First-principles data

trigonal tantalum tungsten nitride TaWN (101̄0) [P31m], 9.0 Å thick by optB88-vdW (remark: doubtful: it includes the strain energy of another functional's geometry) -> surface energy 2.72 J m⁻²
orthorhombic Si₂CSn (1 0 0) [Fmm2], 16.5 Å thick by r2SCAN+SOC (remark: doubtful: it includes the strain energy of another functional's geometry) -> surface energy 1.03 J m⁻²
Cd2HgS2Se [Imm2], (010) surface, 6.3 Å film by r2SCAN -> surface energy 0.38 J m⁻²
monoclinic silver gold telluride AgAuTe (0 0 1) [C2/m], 5.6 Å thick by r2SCAN -> surface energy 0.33 J m⁻²
hexagonal intermetallic Mg₃Y₃CuZn₂ (101̄0) [P6̄2m], 12.8 Å thick by HSE06 (remark: doubtful: it includes the strain energy of another functional's geometry) -> surface energy 1.28 J m⁻²
monoclinic Y₂OS₂ (0 0 1) [P2₁/c], 6.7 Å thick by r2SCAN -> surface energy 0.85 J m⁻²
tetragonal intermetallic Nb₈Au (1 1 0) [I4/mmm], 20.5 Å thick by r2SCAN -> surface energy 2.65 J m⁻²
tetragonal ordered Sr₀.₇₅Ca₀.₂₅S (1 1 0) [P4/mmm], 11.8 Å thick by HISS (remark: doubtful: it includes the strain energy of another functional's geometry) -> surface energy 0.43 J m⁻²